Relaxed structures from a DFT study of NO adsorbed on Rh(111) precovered with 1.9 acac per nm²

They can include metastable forms and reference structures, such as a clean host or a free molecule. Learned potentials proposed many of the starting structures, and made any amorphous part.

A slab (C15H21NO7Rh100), relaxed in rev-vdW-DF2 with the first 50 atoms held:
144
Lattice="13.4753 0 0 -6.7377 11.67 0 0 0 25" pbc="T T F"
Rh 0 1.556 6
Rh 2.695 1.556 6
Rh 5.39 1.556 6
Rh 8.085 1.556 6
Rh 10.78 1.556 6
Rh -1.347 3.89 6
Rh 1.348 3.89 6
Rh 4.043 3.89 6
Rh 6.738 3.89 6
Rh 9.433 3.89 6
Rh -2.695 6.224 6
Rh 0 6.224 6
Rh 2.695 6.224 6
Rh 5.39 6.224 6
Rh 8.085 6.224 6
Rh -4.043 8.558 6
Rh -1.347 8.558 6
Rh 1.348 8.558 6
Rh 4.043 8.558 6
Rh 6.738 8.558 6
Rh -5.39 10.892 6
Rh -2.695 10.892 6
Rh 0 10.892 6
Rh 2.695 10.892 6
Rh 5.39 10.892 6
Rh 1.348 0.778 8.2
Rh 4.043 0.778 8.2
Rh 6.738 0.778 8.2
Rh 9.433 0.778 8.2
Rh 12.128 0.778 8.2
Rh 0 3.112 8.2
Rh 2.695 3.112 8.2
Rh 5.39 3.112 8.2
Rh 8.085 3.112 8.2
Rh 10.78 3.112 8.2
Rh -1.347 5.446 8.2
Rh 1.348 5.446 8.2
Rh 4.043 5.446 8.2
Rh 6.738 5.446 8.2
Rh 9.433 5.446 8.2
Rh -2.695 7.78 8.2
Rh 0 7.78 8.2
Rh 2.695 7.78 8.2
Rh 5.39 7.78 8.2
Rh 8.085 7.78 8.2
Rh -4.043 10.114 8.2
Rh -1.347 10.114 8.2
Rh 1.348 10.114 8.2
Rh 4.043 10.114 8.2
Rh 6.738 10.114 8.2
Rh 5.383 4.665 10.348
Rh 8.09 4.662 10.347
Rh -2.693 9.341 10.348
Rh 0.001 9.342 10.347
Rh 2.699 9.329 10.348
Rh 4.05 11.666 10.349
Rh 0.005 0.002 10.356
Rh 5.392 0.003 10.354
Rh 8.092 0.02 10.368
Rh 1.335 2.335 10.421
Rh 4.059 2.314 10.381
Rh 6.741 2.324 10.369
Rh 9.453 2.31 10.423
Rh -1.347 2.356 10.377
Rh -2.687 4.673 10.363
Rh -0.002 4.681 10.359
Rh 2.693 4.659 10.353
Rh -4.03 6.996 10.376
Rh -1.356 7.025 10.414
Rh 1.347 7 10.362
Rh 4.021 6.986 10.382
Rh 6.73 7.018 10.381
Rh -5.393 9.341 10.369
Rh 5.401 9.319 10.369
Rh -4.048 11.652 10.415
Rh 2.703 1.545 12.52
Rh -0.001 1.616 12.549
Rh 4.076 3.847 12.505
Rh 6.738 3.922 12.505
Rh 9.414 3.9 12.505
Rh 8.071 6.211 12.514
Rh -4.056 8.544 12.493
Rh 1.33 8.588 12.498
Rh 0.031 10.9 12.54
Rh 2.693 10.87 12.511
Rh 5.361 10.87 12.536
Rh 8.11 1.552 12.599
Rh 10.814 1.551 12.6
Rh -1.359 3.935 12.648
Rh 1.407 3.873 12.55
Rh -2.712 6.245 12.593
Rh 5.408 6.196 12.611
Rh 0.005 6.266 12.572
Rh -1.351 8.601 12.592
Rh 4.019 8.575 12.608
Rh 6.745 8.568 12.568
Rh -2.739 10.866 12.553
Rh 5.401 1.551 12.703
Rh 2.667 6.191 12.701
Rh -5.416 10.897 12.706
N 4.099 7.027 13.897
O 12.278 1.197 14.273
O 1.574 4.984 14.321
O -1.769 10.03 14.275
C 0.317 5.521 14.53
C -0.714 10.905 14.5
C 5.723 11.508 14.499
O 7.715 1.684 14.615
C -0.724 4.453 14.643
O -2.622 5.928 14.625
O 6.917 8.791 14.602
C 5.538 0.641 14.652
C -6.3 11.181 14.668
C 6.415 1.766 14.824
C -2.113 4.742 14.853
C 7.651 9.842 14.871
H 1.025 0.308 15.146
H 4.543 0.733 15.108
H -0.363 3.509 15.074
O 4.124 7.059 15.11
H 9.474 3.738 15.186
H 6.394 3.894 15.198
H 0.683 9.419 15.219
H 3.713 11.216 15.227
H -4.01 8.74 15.268
H 1.165 7.305 15.379
C 0.292 10.402 15.512
C 4.742 10.936 15.5
H 10.915 2.768 15.639
C 5.955 2.969 15.61
H 4.861 3.067 15.62
C 10.49 3.78 15.614
C 0.324 6.623 15.566
H -0.622 7.178 15.559
H 4.822 9.842 15.55
H 1.126 11.11 15.603
C -4.589 9.579 15.688
H -3.94 10.46 15.763
H -0.205 10.302 16.496
H 4.961 11.357 16.501
H 6.319 2.865 16.647
H 10.391 4.161 16.646
H 0.469 6.172 16.567
H -4.914 9.277 16.699

A slab (C15H21NO7Rh100), relaxed in rev-vdW-DF2 with the first 50 atoms held:
144
Lattice="13.4753 0 0 -6.7377 11.67 0 0 0 25" pbc="T T F"
Rh 0 1.556 6
Rh 2.695 1.556 6
Rh 5.39 1.556 6
Rh 8.085 1.556 6
Rh 10.78 1.556 6
Rh -1.347 3.89 6
Rh 1.348 3.89 6
Rh 4.043 3.89 6
Rh 6.738 3.89 6
Rh 9.433 3.89 6
Rh -2.695 6.224 6
Rh 0 6.224 6
Rh 2.695 6.224 6
Rh 5.39 6.224 6
Rh 8.085 6.224 6
Rh -4.043 8.558 6
Rh -1.347 8.558 6
Rh 1.348 8.558 6
Rh 4.043 8.558 6
Rh 6.738 8.558 6
Rh -5.39 10.892 6
Rh -2.695 10.892 6
Rh 0 10.892 6
Rh 2.695 10.892 6
Rh 5.39 10.892 6
Rh 1.348 0.778 8.2
Rh 4.043 0.778 8.2
Rh 6.738 0.778 8.2
Rh 9.433 0.778 8.2
Rh 12.128 0.778 8.2
Rh 0 3.112 8.2
Rh 2.695 3.112 8.2
Rh 5.39 3.112 8.2
Rh 8.085 3.112 8.2
Rh 10.78 3.112 8.2
Rh -1.347 5.446 8.2
Rh 1.348 5.446 8.2
Rh 4.043 5.446 8.2
Rh 6.738 5.446 8.2
Rh 9.433 5.446 8.2
Rh -2.695 7.78 8.2
Rh 0 7.78 8.2
Rh 2.695 7.78 8.2
Rh 5.39 7.78 8.2
Rh 8.085 7.78 8.2
Rh -4.043 10.114 8.2
Rh -1.347 10.114 8.2
Rh 1.348 10.114 8.2
Rh 4.043 10.114 8.2
Rh 6.738 10.114 8.2
Rh 10.793 0.001 10.348
Rh 4.049 2.332 10.348
Rh 6.743 2.332 10.348
Rh 1.352 6.997 10.34
Rh -0.001 9.343 10.345
Rh 2.699 9.332 10.348
Rh -1.338 2.336 10.373
Rh 1.334 2.312 10.368
Rh 9.435 2.345 10.353
Rh -2.667 4.682 10.431
Rh 0.001 4.661 10.356
Rh 2.691 4.658 10.351
Rh 5.391 4.676 10.385
Rh 8.088 4.665 10.354
Rh -4.036 7.003 10.355
Rh -1.334 7.005 10.395
Rh 4.033 6.973 10.401
Rh 6.729 7 10.371
Rh -2.697 9.337 10.357
Rh 5.393 9.327 10.354
Rh 8.081 9.319 10.421
Rh -6.722 11.649 10.446
Rh -4.037 11.655 10.375
Rh -1.347 11.667 10.376
Rh 1.367 11.66 10.402
Rh 2.722 1.584 12.51
Rh 10.744 1.592 12.504
Rh 4.014 3.89 12.502
Rh 9.449 3.91 12.523
Rh 8.062 6.175 12.51
Rh 0.009 6.283 12.527
Rh -4.095 8.5 12.532
Rh 1.331 8.591 12.495
Rh 4.003 8.556 12.537
Rh 0.027 10.873 12.505
Rh 5.371 10.946 12.539
Rh 0.03 1.557 12.584
Rh 5.373 1.553 12.609
Rh 8.108 1.561 12.622
Rh 1.366 3.875 12.562
Rh 6.739 3.909 12.617
Rh -2.712 6.242 12.581
Rh 2.645 6.231 12.579
Rh 5.351 6.206 12.591
Rh -1.33 8.59 12.582
Rh -5.38 10.846 12.598
Rh 2.716 10.913 12.606
Rh -1.334 3.894 12.707
Rh 6.689 8.536 12.681
Rh -2.667 10.915 12.662
N 6.731 2.329 13.878
O 1.154 5.928 14.266
O -3.189 7.79 14.313
O 4.168 10.583 14.263
C 0.979 4.571 14.511
C 4.35 9.226 14.493
O -4.76 10.365 14.528
O -0.173 1.829 14.605
O 5.502 6.497 14.615
C -2.123 8.602 14.571
C 5.799 8.887 14.646
C -0.472 4.22 14.66
C -2.327 10.067 14.651
C -3.539 10.858 14.717
C -0.944 2.874 14.827
C 6.261 7.544 14.854
H 2.537 1.209 14.998
O 6.713 2.32 15.096
H -1.09 4.996 15.129
H 6.42 9.684 15.079
H -1.463 10.569 15.102
H 10.738 1.724 15.181
H 2.334 8.918 15.194
H 2.986 4.235 15.262
H 8.049 6.413 15.259
H -0.847 7.024 15.327
C 3.241 0.498 15.467
H 4.245 0.942 15.505
H 3.449 7.559 15.539
C 3.362 8.652 15.485
C 11.265 2.599 15.599
H 10.588 3.463 15.613
C 1.94 4.056 15.559
C -1.155 8.041 15.592
H 1.784 2.986 15.735
C 7.501 7.282 15.661
H 8.166 8.153 15.691
H -0.251 8.662 15.664
H 2.879 0.323 16.496
H 1.754 4.602 16.504
H 3.564 9.084 16.484
H 11.546 2.342 16.636
H -1.651 8.02 16.58
H 7.184 7.021 16.686

A slab (C15H21NO7Rh100), relaxed in rev-vdW-DF2 with the first 50 atoms held:
144
Lattice="13.4753 0 0 -6.7377 11.67 0 0 0 25" pbc="T T F"
Rh 0 1.556 6
Rh 2.695 1.556 6
Rh 5.39 1.556 6
Rh 8.085 1.556 6
Rh 10.78 1.556 6
Rh -1.347 3.89 6
Rh 1.348 3.89 6
Rh 4.043 3.89 6
Rh 6.738 3.89 6
Rh 9.433 3.89 6
Rh -2.695 6.224 6
Rh 0 6.224 6
Rh 2.695 6.224 6
Rh 5.39 6.224 6
Rh 8.085 6.224 6
Rh -4.043 8.558 6
Rh -1.347 8.558 6
Rh 1.348 8.558 6
Rh 4.043 8.558 6
Rh 6.738 8.558 6
Rh -5.39 10.892 6
Rh -2.695 10.892 6
Rh 0 10.892 6
Rh 2.695 10.892 6
Rh 5.39 10.892 6
Rh 1.348 0.778 8.2
Rh 4.043 0.778 8.2
Rh 6.738 0.778 8.2
Rh 9.433 0.778 8.2
Rh 12.128 0.778 8.2
Rh 0 3.112 8.2
Rh 2.695 3.112 8.2
Rh 5.39 3.112 8.2
Rh 8.085 3.112 8.2
Rh 10.78 3.112 8.2
Rh -1.347 5.446 8.2
Rh 1.348 5.446 8.2
Rh 4.043 5.446 8.2
Rh 6.738 5.446 8.2
Rh 9.433 5.446 8.2
Rh -2.695 7.78 8.2
Rh 0 7.78 8.2
Rh 2.695 7.78 8.2
Rh 5.39 7.78 8.2
Rh 8.085 7.78 8.2
Rh -4.043 10.114 8.2
Rh -1.347 10.114 8.2
Rh 1.348 10.114 8.2
Rh 4.043 10.114 8.2
Rh 6.738 10.114 8.2
Rh -2.696 9.342 10.348
Rh 0 9.345 10.348
Rh 4.049 11.663 10.347
Rh 0.002 0.003 10.356
Rh 5.387 0.014 10.368
Rh 8.087 0.002 10.362
Rh 1.329 2.344 10.418
Rh 4.048 2.319 10.366
Rh 6.747 2.322 10.393
Rh 9.459 2.312 10.409
Rh -1.346 2.356 10.375
Rh -2.694 4.669 10.363
Rh -0.003 4.678 10.356
Rh 2.699 4.663 10.35
Rh 5.401 4.66 10.37
Rh 8.076 4.656 10.377
Rh -4.035 6.994 10.378
Rh -1.36 6.994 10.366
Rh 1.35 6.999 10.359
Rh 4.026 6.984 10.382
Rh 6.735 7.017 10.383
Rh -5.393 9.342 10.367
Rh 2.702 9.323 10.35
Rh 5.404 9.316 10.373
Rh -4.067 11.661 10.38
Rh 2.695 1.535 12.513
Rh 0.003 1.622 12.549
Rh 1.401 3.881 12.548
Rh 4.051 3.856 12.483
Rh 9.432 3.901 12.501
Rh 8.082 6.225 12.518
Rh -4.016 8.573 12.5
Rh -1.343 8.584 12.512
Rh 1.316 8.604 12.508
Rh -2.699 10.893 12.523
Rh -0.017 10.877 12.538
Rh 2.697 10.863 12.504
Rh 5.371 10.872 12.538
Rh 8.138 1.542 12.565
Rh 10.822 1.552 12.592
Rh 6.748 3.892 12.606
Rh 5.416 6.206 12.604
Rh -2.7 6.26 12.587
Rh -0.001 6.269 12.56
Rh 4.022 8.578 12.609
Rh 6.762 8.573 12.571
Rh 5.381 1.548 12.705
Rh -1.357 3.944 12.655
Rh 2.662 6.207 12.693
Rh -5.395 10.897 12.71
N 4.102 7.027 13.89
O 12.283 1.208 14.271
O 1.576 5.011 14.32
C 0.319 5.553 14.52
C 5.743 11.52 14.499
O 8.164 1.106 14.627
O 6.573 3.489 14.629
C -0.72 4.481 14.648
O -2.626 5.946 14.621
O 6.973 8.818 14.596
C -6.276 11.214 14.663
C 5.773 1.187 14.798
C 5.592 2.634 14.775
C 7.707 9.882 14.836
H 4.005 4.122 14.909
C -2.113 4.764 14.857
C 7.07 0.553 14.988
H 1.04 0.35 15.135
H -0.354 3.541 15.084
O 4.128 7.052 15.105
H 4.938 0.627 15.23
H 9.466 3.783 15.204
H -3.95 8.784 15.228
H 1.097 7.419 15.284
H 3.744 11.233 15.254
H 3.499 2.47 15.402
C 4.33 3.187 15.404
C 0.319 6.681 15.531
C 4.775 10.944 15.51
H 10.904 2.784 15.626
C 10.49 3.801 15.618
H -0.662 7.175 15.56
C -4.513 9.639 15.637
H 4.854 9.849 15.551
H 1.282 10.388 15.596
H -3.865 10.526 15.666
H -0.5 10.405 15.831
C 0.418 11.007 15.875
H 4.572 3.466 16.446
H 0.544 6.266 16.531
H 5.011 11.356 16.51
H 10.408 4.169 16.656
H -4.81 9.373 16.667
H 0.559 11.346 16.918

A slab (C15H21NO7Rh100), relaxed in rev-vdW-DF2 with the first 50 atoms held:
144
Lattice="13.4753 0 0 -6.7377 11.67 0 0 0 25" pbc="T T F"
Rh 0 1.556 6
Rh 2.695 1.556 6
Rh 5.39 1.556 6
Rh 8.085 1.556 6
Rh 10.78 1.556 6
Rh -1.347 3.89 6
Rh 1.348 3.89 6
Rh 4.043 3.89 6
Rh 6.738 3.89 6
Rh 9.433 3.89 6
Rh -2.695 6.224 6
Rh 0 6.224 6
Rh 2.695 6.224 6
Rh 5.39 6.224 6
Rh 8.085 6.224 6
Rh -4.043 8.558 6
Rh -1.347 8.558 6
Rh 1.348 8.558 6
Rh 4.043 8.558 6
Rh 6.738 8.558 6
Rh -5.39 10.892 6
Rh -2.695 10.892 6
Rh 0 10.892 6
Rh 2.695 10.892 6
Rh 5.39 10.892 6
Rh 1.348 0.778 8.2
Rh 4.043 0.778 8.2
Rh 6.738 0.778 8.2
Rh 9.433 0.778 8.2
Rh 12.128 0.778 8.2
Rh 0 3.112 8.2
Rh 2.695 3.112 8.2
Rh 5.39 3.112 8.2
Rh 8.085 3.112 8.2
Rh 10.78 3.112 8.2
Rh -1.347 5.446 8.2
Rh 1.348 5.446 8.2
Rh 4.043 5.446 8.2
Rh 6.738 5.446 8.2
Rh 9.433 5.446 8.2
Rh -2.695 7.78 8.2
Rh 0 7.78 8.2
Rh 2.695 7.78 8.2
Rh 5.39 7.78 8.2
Rh 8.085 7.78 8.2
Rh -4.043 10.114 8.2
Rh -1.347 10.114 8.2
Rh 1.348 10.114 8.2
Rh 4.043 10.114 8.2
Rh 6.738 10.114 8.2
Rh -1.345 6.998 10.349
Rh 4.042 6.995 10.345
Rh -2.703 9.337 10.347
Rh -0.005 9.344 10.348
Rh 2.695 9.327 10.347
Rh 0.012 0.007 10.4
Rh 2.684 0.002 10.368
Rh 5.388 0.019 10.36
Rh 8.08 0.002 10.354
Rh 1.345 2.343 10.371
Rh 4.053 2.332 10.377
Rh 6.745 2.332 10.367
Rh 9.411 2.321 10.378
Rh 12.136 2.316 10.364
Rh 0.004 4.671 10.36
Rh 2.677 4.662 10.395
Rh 5.381 4.672 10.356
Rh 8.086 4.678 10.373
Rh 10.782 4.657 10.352
Rh -4.019 6.991 10.399
Rh 1.343 7.026 10.433
Rh 6.749 7.011 10.4
Rh -5.381 9.337 10.377
Rh 5.404 9.326 10.365
Rh 4.03 11.65 10.389
Rh 2.706 1.557 12.5
Rh 10.765 1.56 12.516
Rh 4.038 3.86 12.512
Rh 6.728 3.905 12.512
Rh 9.424 3.861 12.506
Rh 0.004 6.303 12.549
Rh -1.37 8.587 12.493
Rh -2.697 10.881 12.506
Rh -0.035 10.894 12.542
Rh 2.747 10.861 12.548
Rh 5.377 10.884 12.512
Rh 5.382 1.548 12.591
Rh -0.025 1.565 12.583
Rh -1.378 3.872 12.556
Rh -2.651 6.224 12.586
Rh 2.681 6.208 12.616
Rh 5.411 6.191 12.61
Rh 8.11 6.188 12.574
Rh -4.036 8.552 12.625
Rh 1.335 8.618 12.597
Rh 4.06 8.559 12.573
Rh 6.772 8.589 12.61
Rh -5.367 10.902 12.596
Rh 8.08 1.546 12.71
Rh 1.331 3.894 12.7
N 4.053 7.005 13.862
O -1.175 5.932 14.27
O 1.799 10.02 14.264
C -0.991 4.578 14.503
O 8.685 6.541 14.497
C 0.725 10.874 14.495
O 5.735 1.63 14.614
O 0.146 1.867 14.598
C 8.728 7.882 14.611
C 7.925 0.618 14.659
C 0.462 4.245 14.658
C 7.347 8.474 14.671
O -5.467 10.771 14.676
C 7.029 1.725 14.842
C 0.933 2.901 14.822
C 7.131 9.869 14.955
H 8.916 0.717 15.123
H 1.065 5.04 15.12
O 4.065 7.031 15.082
H 6.615 7.788 15.121
H 2.729 1.745 15.153
H 7.053 3.858 15.2
H -0.546 9.294 15.234
H 10.487 4.361 15.274
H -2.732 7.866 15.383
H 5.582 11.29 15.405
H 11.549 2.928 15.544
C -1.969 4.025 15.518
H -3.558 9.461 15.526
C -0.261 10.323 15.502
H -1.159 10.953 15.549
C 2.201 2.613 15.585
C 7.461 2.931 15.637
H 2.878 3.477 15.61
C -3.686 8.373 15.58
H 8.554 3.013 15.702
H 5.113 9.565 15.703
C 5.925 10.302 15.746
H -1.707 4.418 16.519
H 0.217 10.302 16.499
H 1.924 2.339 16.619
H -4.012 8.107 16.604
H 7.045 2.837 16.656
H 6.243 10.412 16.799

A slab (C15H21O6Rh100), relaxed in rev-vdW-DF2 with the first 50 atoms held:
142
Lattice="13.4753 0 0 -6.7377 11.67 0 0 0 25" pbc="T T F"
Rh 0 1.556 6
Rh 2.695 1.556 6
Rh 5.39 1.556 6
Rh 8.085 1.556 6
Rh 10.78 1.556 6
Rh -1.347 3.89 6
Rh 1.348 3.89 6
Rh 4.043 3.89 6
Rh 6.738 3.89 6
Rh 9.433 3.89 6
Rh -2.695 6.224 6
Rh 0 6.224 6
Rh 2.695 6.224 6
Rh 5.39 6.224 6
Rh 8.085 6.224 6
Rh -4.043 8.558 6
Rh -1.347 8.558 6
Rh 1.348 8.558 6
Rh 4.043 8.558 6
Rh 6.738 8.558 6
Rh -5.39 10.892 6
Rh -2.695 10.892 6
Rh 0 10.892 6
Rh 2.695 10.892 6
Rh 5.39 10.892 6
Rh 1.348 0.778 8.2
Rh 4.043 0.778 8.2
Rh 6.738 0.778 8.2
Rh 9.433 0.778 8.2
Rh 12.128 0.778 8.2
Rh 0 3.112 8.2
Rh 2.695 3.112 8.2
Rh 5.39 3.112 8.2
Rh 8.085 3.112 8.2
Rh 10.78 3.112 8.2
Rh -1.347 5.446 8.2
Rh 1.348 5.446 8.2
Rh 4.043 5.446 8.2
Rh 6.738 5.446 8.2
Rh 9.433 5.446 8.2
Rh -2.695 7.78 8.2
Rh 0 7.78 8.2
Rh 2.695 7.78 8.2
Rh 5.39 7.78 8.2
Rh 8.085 7.78 8.2
Rh -4.043 10.114 8.2
Rh -1.347 10.114 8.2
Rh 1.348 10.114 8.2
Rh 4.043 10.114 8.2
Rh 6.738 10.114 8.2
Rh 2.689 4.658 10.346
Rh 5.392 4.663 10.344
Rh 8.094 4.66 10.348
Rh 2.699 9.338 10.348
Rh 0.004 0.002 10.357
Rh 5.391 0.002 10.358
Rh 8.089 0.022 10.368
Rh 10.788 -0.001 10.351
Rh 1.335 2.332 10.419
Rh 4.056 2.312 10.386
Rh 6.742 2.322 10.37
Rh 9.454 2.31 10.427
Rh -1.347 2.357 10.38
Rh -2.686 4.672 10.365
Rh -0.003 4.679 10.358
Rh -4.029 6.997 10.379
Rh -1.36 7.027 10.41
Rh 1.338 7.003 10.353
Rh 4.013 6.982 10.394
Rh 6.735 7.016 10.376
Rh -2.695 9.342 10.351
Rh -0.001 9.342 10.351
Rh 5.402 9.32 10.364
Rh 8.081 9.34 10.372
Rh -4.048 11.65 10.417
Rh 2.702 1.544 12.521
Rh 1.415 3.872 12.543
Rh 4.08 3.886 12.509
Rh 6.738 3.922 12.503
Rh 9.415 3.902 12.508
Rh 5.384 6.207 12.518
Rh 8.069 6.213 12.514
Rh -4.064 8.541 12.496
Rh 4.016 8.545 12.523
Rh 1.368 8.569 12.504
Rh 0.035 10.896 12.542
Rh 2.692 10.873 12.508
Rh 5.356 10.86 12.539
Rh 10.816 1.55 12.602
Rh 0.002 1.614 12.55
Rh 8.109 1.553 12.6
Rh -2.71 6.245 12.596
Rh 2.689 6.198 12.61
Rh 0.006 6.273 12.558
Rh 6.705 8.54 12.585
Rh -1.345 8.599 12.594
Rh -2.743 10.865 12.555
Rh 5.399 1.557 12.704
Rh -1.348 3.94 12.663
Rh -5.422 10.885 12.702
O 12.281 1.2 14.273
O 1.639 5.054 14.277
O -1.769 10.03 14.276
C 0.37 5.564 14.508
C -0.717 10.908 14.499
C 5.724 11.509 14.493
C 5.534 0.644 14.65
O 7.712 1.683 14.615
C -0.65 4.477 14.637
O -2.576 5.921 14.619
O 6.904 8.787 14.616
C -6.3 11.178 14.663
C 6.411 1.768 14.822
C -2.047 4.738 14.838
C 7.647 9.838 14.869
H 1.029 0.304 15.137
H 4.539 0.735 15.108
H -0.27 3.54 15.069
H 9.557 3.709 15.184
H 6.397 3.893 15.206
H 0.691 9.436 15.224
H 3.713 11.23 15.227
H 1.183 7.368 15.343
H -4.017 8.73 15.264
C 0.366 6.662 15.548
H 4.814 9.847 15.537
C 0.288 10.414 15.517
C 4.741 10.941 15.496
H 11.012 2.762 15.638
C 5.955 2.968 15.613
H 4.861 3.068 15.623
C 10.573 3.767 15.611
H -0.595 7.192 15.559
H 1.113 11.131 15.613
C -4.589 9.576 15.681
H -3.935 10.454 15.744
H 0.541 6.213 16.544
H -0.214 10.306 16.497
H 4.967 11.353 16.498
H 10.472 4.153 16.641
H 6.318 2.857 16.651
H -4.909 9.284 16.697
